Simulation summary

Task: estimate the PET-OMAD-S (machine-learned potential) result for Cs<sub>3</sub>NaTe<sub>4</sub> (space group Immm) (uniaxially strained by -0.8% along [001]).
Answer: volume 46.2 Å³/atom

Task: estimate the DFT-HSE06 result for MgZrIrIn (space group F-43m).
Answer: formation energy -0.64 eV/atom

Q: What does DFT-HSE06 give for Cu2CaGeTe4 (space group I-42m) (remark: doubtful: it includes the strain energy of another functional's geometry)?
A: The formation energy is -0.53 eV/atom.

Q: What does DFT-r2SCAN give for NaSbSn (space group P6<sub>3</sub>mc)?
A: The volume is 31.8 Å³/atom.